DFT results

Task: estimate the MACE-MPA-0+D3(BJ) (machine-learned potential) result for Ca2Ti2SnO8 (space group C2/m) (-1.5% uniaxial strain along [001]).
Answer: energy relative to the unstrained structure 1.608 meV/atom and uniaxial stress (tension positive) -2.616 GPa